First-principles data

α-cristobalite SiO2(101) with 4.9 single silanols per nm², band of the O-H stretch of weakly hydrogen-bonded OH bonded to Si (the lower in wavenumber of 2 such; one mode per cell) at the reacting site after the step Mg-O-H* + HfCl4 → Mg-O-HfCl3* + HCl (earlier: MgCp2 binds at O-H and loses Cp as CpH, then H2O replaces the grafted group's Cp with OH, releasing CpH), 1.6 nm² cell by PBEsol (remark: not checked against measurements; the product may have lower forms; rough, from few k-points) → infrared intensity (per cell, summed over both in-plane directions) 380 km/mol
silicon (100) surface in the 2×1 reconstruction with one chlorine atom at each end of every dimer, etch step (*O)(*Si)(*SiCl)SiCl + HCl(g) → (*O)(*Si)SiCl2 + *SiHCl (HCl breaking the Si-Si dimer bond; O inserted in one of its back bonds), simulation box with 1.18 nm² in-plane area by r2SCAN+rVV10 → length of the new Si-Cl bond in the product 2.04 Å, length of the new Si-H bond in the product 1.48 Å